Calculated properties

PBE gives ordered Hf<sub>0.25</sub>Ti<sub>0.75</sub>(100) (Imm2, no. 44) (film thickness 6.0 Å) (remark: doubtful) a density of states within about 0.2 eV of the Fermi energy of 1.226 states/eV per atom.
LDA (VWN) gives alpha-SnO (P4/nmm, no. 129) a density of states within about 0.2 eV of the Fermi energy of 0.035 states/eV per atom.
PBE+D3(BJ) predicts that CuPt-ordered GaAs<sub>0.5</sub>Sb<sub>0.5</sub> (remark: doubtful) has a density of states within about 0.2 eV of the Fermi energy of 0.030 states/eV per atom.
PBE predicts that Au1 Cu1 Sn8(010) (C222, no. 21) (film thickness 11.8 Å) (remark: doubtful) has a density of states within about 0.2 eV of the Fermi energy of 0.527 states/eV per atom.
PBEsol gives the (001) surface of ZrTi4N5 (Immm) (15.2 Å film) a density of states within about 0.2 eV of the Fermi energy of 0.457 states/eV per atom.
PBEsol gives a (110)-cut slab of Ni1 Ru1 Si2 (~8 Å thick, outermost Ru replaced by Co) a density of states within about 0.2 eV of the Fermi energy of 0.530 states/eV per atom.
PBE predicts that Au1 Ni2 Sn1(110) (Fm-3m, no. 225) (film thickness 4.3 Å) (remark: doubtful) has a density of states within about 0.2 eV of the Fermi energy of 0.633 states/eV per atom.
PBEsol gives Al1 Ni1(11-20) (R-3m, no. 166) (film thickness 6.8 Å) a density of states within about 0.2 eV of the Fermi energy of 0.677 states/eV per atom.